DFT results

Compound & Space group & experiment & Functional & Result \\
\hline
BaTaSbO6 & P-31c, No. 163 & - & r²SCAN & electron density of states mass 1.7 m_e; effective density of conduction states at 300 K 5.6e+19 per cm³; distance to the next conduction band 0.00 eV; hole mass 2.8 m_e; hole density of states mass 2.7 m_e; effective density of valence states at 300 K 1.1e+20 per cm³ \\
C23H15BrO & P21, No. 4 & - & r²SCAN+rVV10 & electron density of states mass 11 m_e; effective density of conduction states at 300 K 8.8e+20 per cm³; distance to the next conduction band 0.00 eV; hole mass 2.5 m_e; hole density of states mass 2.4 m_e; effective density of valence states at 300 K 9.5e+19 per cm³ \\
Na2AgMnCl5 & Cmc21, No. 36 & - & r²SCAN+U & electron density of states mass 0.45 m_e; effective density of conduction states at 300 K 7.7e+18 per cm³; distance to the next conduction band of its spin 0.55 eV; hole mass 5.5 m_e; hole density of states mass 6.6 m_e; effective density of valence states at 300 K 4.3e+20 per cm³ \\
Mg2ZnNiO4 & P2/m & - & r²SCAN+U & electron density of states mass 0.33 m_e; effective density of conduction states at 300 K 4.7e+18 per cm³; distance to the next conduction band of its spin 0.23 eV; hole mass 2.0 m_e; hole density of states mass 2.8 m_e; effective density of valence states at 300 K 1.2e+20 per cm³ \\
BiCr2SbO8 & Cmmm, No. 65 & - & r²SCAN+U & electron density of states mass 0.71 m_e; effective density of conduction states at 300 K 1.5e+19 per cm³; distance to the next conduction band of its spin 1.23 eV; hole mass 7.2 m_e; hole density of states mass 10 m_e; effective density of valence states at 300 K 8.4e+20 per cm³ \\
C8H18MnN16O6 & P-1 & - & r²SCAN+rVV10 & electron density of states mass 8.5 m_e; effective density of conduction states at 300 K 6.2e+20 per cm³; distance to the next conduction band of its spin 0.00 eV; distance to the conduction bottom of the other spin 0.01 eV; hole density of states mass 10 m_e; effective density of valence states at 300 K 8.2e+20 per cm³ \\
CsNaH2 & P4/nmm & - & r²SCAN & electron density of states mass 1.3 m_e; effective density of conduction states at 300 K 3.6e+19 per cm³; distance to the next conduction band 0.00 eV; hole mass 1.5 m_e; hole density of states mass 2.7 m_e; effective density of valence states at 300 K 1.1e+20 per cm³ \\
C18H13N3O3 & P-1, No. 2 & - & r²SCAN+rVV10 & electron density of states mass 9.4 m_e; effective density of conduction states at 300 K 7.3e+20 per cm³; distance to the next conduction band 0.13 eV; hole mass 2.4 m_e; hole density of states mass 4.2 m_e; effective density of valence states at 300 K 2.2e+20 per cm³ \\
Ti2OsPdSb2 & I-42d, No. 122 & - & r²SCAN & electron density of states mass 2.4 m_e; effective density of conduction states at 300 K 9.1e+19 per cm³; distance to the next conduction band 0.00 eV; hole mass 0.98 m_e; hole density of states mass 3.1 m_e; effective density of valence states at 300 K 1.4e+20 per cm³ \\
SiO2 & C2/m, No. 12 & - & r²SCAN & electron density of states mass 0.66 m_e; effective density of conduction states at 300 K 1.3e+19 per cm³; distance to the next conduction band 0.74 eV; hole mass 2.6 m_e; hole density of states mass 4.9 m_e; effective density of valence states at 300 K 2.7e+20 per cm³ \\
C12H12Br2CdN4O6 & Fdd2, No. 43 & - & r²SCAN+rVV10 & electron density of states mass 10 m_e; effective density of conduction states at 300 K 8.1e+20 per cm³; distance to the next conduction band 0.00 eV; hole mass 1.4 m_e; hole density of states mass 3.8 m_e; effective density of valence states at 300 K 1.8e+20 per cm³ \\
Rb3NdAc2S6 & C2/m, No. 12 & - & r²SCAN+rVV10 & electron density of states mass 1.2 m_e; effective density of conduction states at 300 K 3.5e+19 per cm³; distance to the next conduction band 0.35 eV; hole mass 1.8 m_e; hole density of states mass 3.2 m_e; effective density of valence states at 300 K 1.4e+20 per cm³ \\
ZnS & P3m1, No. 156 & ZnS (wurtzite, P63mc): hole mass 0.6 m_e & r²SCAN & electron density of states mass 0.20 m_e; effective density of conduction states at 300 K 2.2e+18 per cm³; distance to the next conduction band 0.22 eV; hole mass 1.1 m_e; hole density of states mass 1.9 m_e; effective density of valence states at 300 K 6.8e+19 per cm³ \\
Pa2ICl8 & C2/m, No. 12 & - & r²SCAN+rVV10 & electron density of states mass 6.5 m_e; effective density of conduction states at 300 K 4.1e+20 per cm³; distance to the next conduction band of its spin 0.12 eV; distance to the conduction bottom of the other spin 0.42 eV; hole mass 23 m_e; hole density of states mass 11 m_e \\
C11H11NO2 & P21 & - & r²SCAN+rVV10 & electron density of states mass 16 m_e; effective density of conduction states at 300 K 1.7e+21 per cm³; distance to the next conduction band 0.00 eV; hole mass 2.6 m_e; hole density of states mass 5.2 m_e; effective density of valence states at 300 K 3e+20 per cm³ \\
PdSe2Br6 & P-1, No. 2 & - & r²SCAN+rVV10 & electron density of states mass 4.0 m_e; effective density of conduction states at 300 K 2e+20 per cm³; distance to the next conduction band 0.41 eV; hole mass 2.0 m_e; hole density of states mass 5.8 m_e; effective density of valence states at 300 K 3.5e+20 per cm³ \\
Cs2CuFe3F12 & P-1, No. 2 & - & r²SCAN+U & electron density of states mass 7.8 m_e; effective density of conduction states at 300 K 5.5e+20 per cm³; distance to the next conduction band of its spin 0.47 eV; distance to the conduction bottom of the other spin 0.36 eV; hole mass 27 m_e; hole density of states mass 13 m_e \\
C18H16FN & P-1, No. 2 & - & r²SCAN+rVV10 & electron density of states mass 6.4 m_e; effective density of conduction states at 300 K 4.1e+20 per cm³; distance to the next conduction band 0.01 eV; hole mass 15 m_e; hole density of states mass 12 m_e; effective density of valence states at 300 K 1e+21 per cm³ \\
chkalovite (Na2BeSi2O6) & - & - & r²SCAN & electron density of states mass 0.51 m_e; effective density of conduction states at 300 K 9e+18 per cm³; distance to the next conduction band 1.28 eV; hole mass 19 m_e; hole density of states mass 19 m_e; effective density of valence states at 300 K 2e+21 per cm³ \\
Cs3Mo2O7Br & P63/mmc & - & r²SCAN & electron density of states mass 16 m_e; effective density of conduction states at 300 K 1.5e+21 per cm³; distance to the next conduction band 0.00 eV; hole mass 35 m_e; hole density of states mass 26 m_e; effective density of valence states at 300 K 3.4e+21 per cm³ \\
BaS & P63/mmc, No. 194 & - & r²SCAN+rVV10 & electron density of states mass 1.4 m_e; effective density of conduction states at 300 K 4e+19 per cm³; distance to the next conduction band 1.94 eV; hole mass 0.59 m_e; hole density of states mass 0.81 m_e; effective density of valence states at 300 K 1.8e+19 per cm³ \\
LaBiMn2O6 & Pmc21, No. 26 & - & r²SCAN+U & electron density of states mass 1.2 m_e; effective density of conduction states at 300 K 3.2e+19 per cm³; distance to the next conduction band of its spin 1.21 eV; distance to the conduction bottom of the other spin 2.24 eV; hole mass 2.1 m_e; hole density of states mass 3.2 m_e \\
Li5NAt2 & Immm, No. 71 & - & r²SCAN & electron density of states mass 0.26 m_e; effective density of conduction states at 300 K 3.4e+18 per cm³; distance to the next conduction band 2.29 eV; hole mass 4.5 m_e; hole density of states mass 7.6 m_e; effective density of valence states at 300 K 5.3e+20 per cm³ \\
BaF3 & P21/m, No. 11 & - & r²SCAN & electron density of states mass 7.9 m_e; effective density of conduction states at 300 K 5.6e+20 per cm³; distance to the next conduction band of its spin 0.00 eV; hole mass 8.9 m_e; hole density of states mass 13 m_e; effective density of valence states at 300 K 1.2e+21 per cm³ \\